DFT results

crystal  space group  case  functional  remark  result
orthorhombic Pb4SSeTe2  Pmm2  -  DFT-PBE  -  formation energy from the elements -0.45 eV per atom
tetragonal HfTi2N3(110) surface  I4/mmm  6.5 Å slab  DFT-PBE  -  E_vac − EF 2.57 eV
orthorhombic Rb2MnS2  Ibam  Cu substituting for Mn, on 1 of 6 sublattice sites  DFT-PBE  not the ground state  M_tot per cell 24 μ_B; largest local magnetic moment (spin contribution) 4.041 μ_B
monoclinic RuCo2(100) surface  C2/m  9.0 Å slab  DFT (LDA)  -  E_vac − EF 4.88 eV
orthorhombic RbRu2Ge2  Fddd  -  MACE-MPA-0 (machine-learned potential)  without LO-TO splitting  highest-frequency Γ mode without LO–TO splitting 244 cm⁻¹
marcasite-type FeSe2  Pnnm  (100) surface, 21.2 Å film  WC  -  E_vac − EF 4.60 eV
rhombohedral PtTe  R-3m  nanosheet, 2 layers thick  r2SCAN+rVV10  -  density of states within about 0.2 eV of the Fermi energy 0.444 states/eV per atom
cubic Ni2AuSn(110) surface  Fm-3m  8.6 Å slab  DFT-PBEsol  -  mean nearest-neighbour (NN) spacing 2.591 Å; distance between the top and bottom atomic planes of the slab 6.996 Å; shortest interatomic contact 2.562 Å